Task: estimate the PET-MAD-S 1.6 (machine-learned potential) result for BaAg₂Si (P6₃/mmc).
Answer: G_H 20.50 GPa, VRH Young's modulus 53.54 GPa, elastic stiffness coefficient c11 90.60 GPa, elastic stiffness coefficient c12 42.96 GPa, elastic stiffness coefficient c13 23.65 GPa and elastic stiffness coefficient c33 64.21 GPa

Task: estimate the r2SCAN+D3(BJ) result for C₁₂H₄N₄S₃ (Pna2₁) (external pressure of 4.5 GPa).
Answer: longest S–X distance (X = first-shell neighbor) 1.719 Å and volume change -16.36 %

Q: What does HSE06 give for ZnGaNO (Pca2₁) (uniaxial [100] strain of +3%)?
A: The theoretical bandgap energy is 2.57 eV.

Task: estimate the r2SCAN result for Co2Ni2GeSi (P4mm).
Answer: density of states within about 0.2 eV of the Fermi energy 0.650 states/eV per atom, spin polarization near the Fermi level -76.98 % and max. atomic spin moment m_s 1.166 μ_B